Within ωB97X-D3(BJ), the gas-phase oxidative addition Rh(EtCp) + PH3 → RhH(EtCp)(PH2) is found to have a d(P–H) of the broken bond in the product of 2.37 Å, a Mayer bond order of the broken P-H bond in the product of 0.10, a d(Rh–P) of the new bond in the product of 2.15 Å, a Mayer bond order between the newly bonded Rh and P atoms in the product of 1.29, a d(Rh–H) of the new bond in the product of 1.57 Å and a Mayer bond order between the newly bonded Rh and H atoms in the product of 0.83.
the gas-phase oxidative insertion of Rh(Me-amd)(CO) into PH₃ to form RhH(Me-amd)(PH₂)(CO) (Me-amd: N,N'-dimethylacetamidinate) was studied in ωB97X-D3(BJ) (remark: the bond is only partly broken in the product), where its d(P–H) of the broken bond in the product equals 1.73 Å, its Mayer bond order of the broken P-H bond in the product equals 0.47, its d(Rh–P) of the new bond in the product equals 2.32 Å, its Mayer bond order between the newly bonded Rh and P atoms in the product equals 0.78, its d(Rh–H) of the new bond in the product equals 1.60 Å and its Mayer bond order between the newly bonded Rh and H atoms in the product equals 0.56.